First-principles data

Crystal	Space group	System	Functional	Remark	Result
RuPtNi3Al5	P4mm	(110) surface, 8.4 Å film	HSE12	-	density of states within about 0.2 eV of the Fermi level 0.355 states/eV per atom
tetragonal Ni4LaSi2 (101)	#140	5.1 Å film	r2SCAN+rVV10	-	density of states within about 0.2 eV of the Fermi level 0.725 states/eV per atom
trigonal Fe2SrBa3O9	#164	point defect Vac_O^0 (6-fold site), 45-atom cell	r2SCAN+rVV10	not the ground state	calculated widest gap near the Fermi level 0.362 eV; calculated gap between filled and empty levels 0.362 eV
tetragonal InAg2Y3	#123	-	DFT-PBEsol	-	lowest optical phonon at the zone centre (negative if imaginary) 65.76 cm⁻¹
Ag4CdHgSi2Se2Te6	Cm	-	DFT-PBEsol	doubtful: it relaxed to a cell whose proportions differ from the given one's by over 8%	energy of mixing from Ag2CdSiSeTe3 and Ag2HgSiSeTe3 in the P1 structure 0.213 meV/atom
orthorhombic IrCaSr2	#62	point defect Xe_i^0, 32-atom cell	DFT (r2SCAN)	-	largest shift of a host atom 0.459 Å
CoPtNi3Al5	P4mm	-	DFT (LDA)	-	density of states within about 0.4 eV of the Fermi level 0.463 states/eV per atom
hexagonal ScInO3 (11-20)	#194	6.9 Å film	DFT-PBEsol	-	mean distance to the nearest neighbour 2.021 Å; distance between the film's outermost nuclei 5.259 Å; shortest distance between two atoms 1.876 Å
rhombohedral CrMn2GeS6	#146	point defect Vac_Mn^0 (site 1 of 2), 30-atom cell	hybrid DFT (HSE06)	-	density of states within about 0.4 eV of the Fermi level 0.200 states/eV per atom; spin polarisation near the Fermi level 41.21 %; net spin moment of the cell 28.82 μB; largest spin moment on one atom 4.297 μB
perovskite rubidium calcium hydride	-	-	DFT (r2SCAN)	-	Poisson's ratio (Hill average) 0.185; longitudinal speed of sound in a polycrystal 4.805 km/s; transverse speed of sound in a polycrystal 2.988 km/s; elastic Debye temperature 371.1 K
orthorhombic NiCo3 (001)	#59	12.8 Å film	DFT-PBEsol	-	density of states within about 0.2 eV of the Fermi level 0.830 states/eV per atom; spin polarisation near the Fermi level -60.32 %; largest spin moment on one atom 1.829 μB
IrIn3	Pnma	(100) surface, 3.7 Å film	hybrid DFT (HSE06)	doubtful: it includes the strain energy of another functional's geometry	surface energy 0.8 J/m²
triclinic WNbS4	#1	point defect Vac_Nb^0, 36-atom cell	rVV10	-	density of states within about 0.4 eV of the Fermi level 0.543 states/eV per atom
triclinic AgBaF5	#2	point defect Br_F (site 2 of 5), 1 in 20	DFT (r2SCAN)	doubtful	lattice constant a 4.452 Å; lattice constant b 7.169 Å
orthorhombic Bi2MgBa2 (110)	#36	19.2 Å film	DFT (LDA)	-	electron affinity 1.9 eV
monoclinic Cu2SiSe3 (010)	#9	11.6 Å film	DFT (r2SCAN)	-	surface energy 0.4 J/m²